Simulation summary

RbSr₂BiO₅ [Immm], (100) face, 6.3 Å thick film; r2SCAN+D3(BJ); ionisation energy: 4.30 eV
PbSnS2, (10-10) film, about 8 Å thick ({211} on the underlying cubic axes), with Zn for the outermost Pb; N12-SX; ionisation energy: 4.88 eV
CdHg₂SeTe₂ [Cmc2₁], (100) face, 13.5 Å thick film; HSE; ionisation energy: 5.71 eV
Sr₂BiI [R3̄m], (112̄0) face, 4.9 Å thick film; HSE; ionisation energy: 4.06 eV
stannite Cu₂HgSiTe₄ [I4̄2m], (100) face, 6.1 Å thick film; GGA-PBEsol; ionisation energy: 4.90 eV
MnPd₂O₆ [P3̄1m], two-dimensional crystal, N = 2 layers; LDA; ionisation energy: 7.66 eV
BeCdSe₂ [Pna2₁], (100) face, 13.5 Å thick film; GGA-PBEsol; ionisation energy: 5.86 eV
Rb₂NiBr₅ [I4mm], (100) face, 11.1 Å thick film; r²SCAN; ionisation energy: 6.45 eV
PtBiSe [P2₁3], (001) face, 6.4 Å thick film; r²SCAN; ionisation energy: 4.67 eV
ordered Sn₀.₅Ge₀.₅Se [P2₁/m], two-dimensional crystal, layer count 1; r²SCAN; ionisation energy: 4.74 eV
TlHgCl₃ [Pnma], (010) face, 4.3 Å thick film; GGA-PBEsol; ionisation energy: 7.03 eV
Ga5P2AsSb2 [Imm2], (010) surface, 8.1 Å film; r2SCAN+rVV10; ionisation energy: 4.84 eV